Q: What does RPBE + transition-state theory with r2SCAN vibrations give for LuSi (space group #63) (0.2 at.% Si-rich) (remark: the same calculation in r2SCAN missed its lab check on diffusion in compounds; a lower path may exist)?
A: The diffusion activation energy Q of Lu in the c direction at 300 °C (net atomic transport, not tracer) is 1.97 eV, the log10 D_Lu (cm²/s) at 100 °C, ∥ c, net transport, not tracer is -32.3, the log10 D_Lu (cm²/s) at 300 °C, ∥ c, net transport, not tracer is -23.0 and the log10 D_Lu (cm²/s) at 400 °C, ∥ c, net transport, not tracer is -20.5.